DFT results

Ca₃Pd₂Ag₄ (#12)
functional: r²SCAN
real part of the relative permittivity at 633 nm: -7.9
imaginary permittivity ε″ at 633 nm: 7.6